Computed values

AlN(0001) with 3/4 ML of F (1 ML = one per top-layer Al atom), surface Al atom (bonded to 3 N and F; 1.8 Å below the adsorbate-free surface's top heavy atom; Al-N 1.86 to 1.92 Å, Al-F 1.92 Å; one of 2 alike) beside reacted HCl (split into Cl (on Al) and H (on F)), at a coverage of 1.00/nm²
functional: r²SCAN ΔSCF on r²SCAN+rVV10 geometries
remark: its lab check passed, but had no case like this; the slab has an unscreened polarization field; other products may be lower
screening component of the substrate-referenced aluminum 2p3/2 binding-energy shift: 0.29 eV